Calculated properties

red mercury diiodide by DD-RSH-CAM with spin-orbit coupling => calculated DD-RSH-CAM direct–fundamental gap difference Eg,dir − Eg 0.00 eV
ZnBaPF [P4/nmm] by DD-RSH-CAM with spin-orbit coupling => calculated DD-RSH-CAM direct–fundamental gap difference Eg,dir − Eg 0.00 eV
CaHSeI [Ima2] by DD-RSH-CAM with spin-orbit coupling => calculated DD-RSH-CAM direct–fundamental gap difference Eg,dir − Eg 0.35 eV
Hg3SbS4Cl [R3] by DD-RSH-CAM with spin-orbit coupling => calculated DD-RSH-CAM direct–fundamental gap difference Eg,dir − Eg 0.04 eV
SrLa4Ti4O15 [P-3c1] by DD-RSH-CAM with spin-orbit coupling => calculated DD-RSH-CAM direct–fundamental gap difference Eg,dir − Eg 0.00 eV
AgRbS [Cmcm] by DD-RSH-CAM with spin-orbit coupling => calculated DD-RSH-CAM direct–fundamental gap difference Eg,dir − Eg 0.45 eV
Cs2CdH4 [I4/mmm] by DD-RSH-CAM with spin-orbit coupling => calculated DD-RSH-CAM direct–fundamental gap difference Eg,dir − Eg 0.36 eV
CdSiAs2 (cadmium silicon diarsenide) [Pna21] by DD-RSH-CAM with spin-orbit coupling => calculated DD-RSH-CAM direct–fundamental gap difference Eg,dir − Eg 0.00 eV
chalcopyrite BeSiAs2 [I-42d] by DD-RSH-CAM with spin-orbit coupling => calculated DD-RSH-CAM direct–fundamental gap difference Eg,dir − Eg 0.02 eV
NaMgP [P4/nmm] by DD-RSH-CAM => calculated DD-RSH-CAM direct–fundamental gap difference Eg,dir − Eg 0.00 eV
chalcopyrite silver aluminium diselenide [I-42d] by DD-RSH-CAM with spin-orbit coupling => calculated DD-RSH-CAM direct–fundamental gap difference Eg,dir − Eg 0.00 eV
GaSe [P-6m2] by DD-RSH-CAM with spin-orbit coupling => calculated DD-RSH-CAM direct–fundamental gap difference Eg,dir − Eg 0.05 eV
HgAlS2 [Pbam] by DD-RSH-CAM with spin-orbit coupling => calculated DD-RSH-CAM direct–fundamental gap difference Eg,dir − Eg 0.00 eV
Ba2BiInS5 [Cmc21] by DD-RSH-CAM with spin-orbit coupling => calculated DD-RSH-CAM direct–fundamental gap difference Eg,dir − Eg 0.46 eV
Ge2P2S6 [C2/m] by DD-RSH-CAM with spin-orbit coupling => calculated DD-RSH-CAM direct–fundamental gap difference Eg,dir − Eg 0.50 eV
BeKP [P63/mmc] by DD-RSH-CAM => calculated DD-RSH-CAM direct–fundamental gap difference Eg,dir − Eg 0.08 eV